Computed values

crystal & symmetry & case & theory & Mg-O bond length (most elongated bond of this type) under a tensile strain of 0% [angstrom] & Mg-O bond length (most elongated bond of this type) under a tensile strain of 1% [angstrom] & Mg-O bond length (most elongated bond of this type) under a tensile strain of 2.5% [angstrom] & Mg-O bond length (most elongated bond of this type) under a tensile strain of 5% [angstrom] & Mg-O bond length (most elongated bond of this type) under a tensile strain of 7.5% [angstrom] & Mg-O bond length (most elongated bond of this type) under a tensile strain of 10% [angstrom] \\
\hline
MgAl2O4 & Fd-3m & spinel structure, in tension along [110], other stresses relaxed & r²SCAN & 1.938 & 1.945 & 1.956 & 1.977 & 1.999 & 2.023 \\